aminated m-HfO<sub>2</sub>(001) surface with bridging NH<sub>2</sub> and bridging OH coverages of 3.8 and 3.8 nm⁻², respectively, surface Hf atom (bonded to 5 O and N, and to P of the adsorbate; 1.3 Å below the adsorbate-free surface's top heavy atom) beside intact adsorbed PH3, 0.95 nm⁻² coverage / HSE06 ΔSCF on r2SCAN+rVV10 geometries (remark: its lab check passed, but had no case like this; the surface is metastable, as it has a lower form; less sure for a transition metal in a compound) / Hf 4f7/2 core-level shift with respect to the substrate line -0.23 eV